First-principles data

r2SCAN+rVV10 predicts that the reaction Si-N + HCl → Si-Cl + H-N of one molecule with one Si-N bond in amorphous SiCN:H dielectric whose H atomic fraction is 21% (represented by Si46N32C26H28) (at one 1.71 Å bond picked for a low transition state and as typical, with the attacked Si bonded to 1 H and 3 N, and the leaving N to 1 H and 2 Si at angles of 92° and 131° to the bond, in the product) (remark: the glass is a bond-switching model; the attacked bond doesn't fully break) has a r(Si_attacked–N_leaving) of 2.11 angstrom, an interatomic distance from the attacked Si center to the Cl of the reacting molecule of 2.11 angstrom, a distance of the transferred hydrogen atom from the molecule's chlorine atom of 2.63 angstrom and a N···H distance (leaving atom to transferred atom) of 1.02 angstrom.
ωB97M-V/SMD//B3LYP-D4 with no outer waters and a literature proton hydration energy predicts that the deprotonation of [Ge(C6H4O2)2(H2O)2] to [Ge(C6H4O2)2(OH)(H2O)]⁻ and H⁺ in aqueous solution (ligand, in any protonation state: catecholate) (remark: this method missed its lab check; the method's mean absolute error on like measurements is 4.1 log units) has a pKa value at 25 °C of -2.8 and a ΔG° of reaction at 25 °C of -16.2 kJ/mol.
DFT-HSE06 gives H interstitial in amorphous Ga-Sn-Zn-O (Ga:Sn:Zn = 1:2:4) (N = 4 sites, environment 1 Sn + 1 Zn, mean) (remark: a learned potential made the glass; not checked against measurements) a minimum single-hop migration barrier of H among metal sites, q = -1 of 0.81 eV.
DFT (LDA) gives antipolar orthorhombic Pbca ZrO2 with a zinc cation fraction of 3.12% and a compensating oxygen-vacancy concentration of 1.56% of O sites (on a (001) polar-phase template at 0% epitaxial strain, in its own energetically favored orientation, one Zr31ZnO63 quasirandom configuration) (remark: not checked against measurements) a film energy relative to the polar orthorhombic phase (Pca2_1) film of -8.2 meV per formula unit.